DFT results

bare α-quartz SiO2(0001), closed by siloxane bridges, etch step (*O)SiF3 + HF(g) → *OH + SiF4(g) (HF breaking the last Si-O back bond; once the site has reacted with 3 HF), 1.44 nm² cell by HSE06-D3(BJ)//r2SCAN+rVV10 (remark: r2SCAN+rVV10 missed its lab check on barriers) => reaction barrier measured from the adsorbed initial state 1.01 eV, ΔE$_{TS}$ vs. isolated reactants 0.80 eV, activation energy of the reverse reaction starting from the adsorbed products 1.22 eV, maximum energy increase from any state to any later state along the reaction path, counting desorption 1.01 eV